DFT results

[HSE12s] (100)-oriented Fe4Pt2Pd3 surface (C2/m, monoclinic), thickness t = 16.0 Å (remark: doubtful): spin polarisation in the vicinity of the Fermi level = -14.44 %
[DFT-HSE06] hexagonal Ni3In, Nb incorporated on the In sublattice (Nb_In), substitution level 1/6 (remark: doubtful: the average over energy may be far from the value at the Fermi level itself, and can even change the other way): spin polarisation in the vicinity of the Fermi level = -16.73 %
[r2SCAN+rVV10] Tl2VF6 (Fm-3m, cubic), neutral Tl antisite on the vanadium site (Tl_V), cell size N_atoms = 36: spin polarisation in the vicinity of the Fermi level = 99.92 %, total spin moment ms of the cell = 2 μB, maximum site-projected spin moment = 0.587 μB
[DFT-PBEsol] Sr2MnCu3As4 (P-4m2, tetragonal), Au incorporated on the Cu sublattice (Au_Cu) (5-fold site), 6.67% Au doping (remark: not the ground state): spin polarisation in the vicinity of the Fermi level = -15.59 %, total spin moment ms of the cell = 21.6 μB, maximum site-projected spin moment = 3.723 μB
[r2SCAN+rVV10] Sc4FeCo3 (I4/mmm), (100) surface, 6.5 Å film (remark: doubtful): spin polarisation in the vicinity of the Fermi level = -28.02 %
[DFT-HSE06] Co3CuAl4 (P4/mmm, tetragonal), Ge incorporated on the Al sublattice (Ge_Al) (13-fold site), substitution level 1/16: spin polarisation in the vicinity of the Fermi level = 1.13 %, maximum site-projected spin moment = 1.035 μB
[DFT-r2SCAN] (0001)-oriented Co surface (R-3m, rhombohedral), thickness t = 6.7 Å (remark: doubtful): spin polarisation in the vicinity of the Fermi level = -55.46 %
[DFT-PBEsol] Ti2Pd2In, (100)-oriented slab, thickness: approx. 11 Å, indexing: ordered cell, substitution: Pt for outermost Pd: spin polarisation in the vicinity of the Fermi level = 12.01 %, maximum site-projected spin moment = 0.485 μB